When the entrance-channel complex for gas-phase formation of Al(SiHCl2)(CH3)2 from Al(CH3)2Cl and SiHCl by insertion (2S+1 = 1) is calculated with ωB97X-D3(BJ), the Al-Cl distance (bond that the reaction breaks) is 2.30 Å, the Al-Cl Mayer bond order (bond that the reaction breaks) is 0.60, the Al-Si distance (bond that the reaction forms) is 3.20 Å, the Al-Si Mayer bond order (bond that the reaction forms) is 0.04, the Si-Cl distance (bond that the reaction forms) is 2.31 Å and the Si-Cl Mayer bond order (bond that the reaction forms) is 0.69.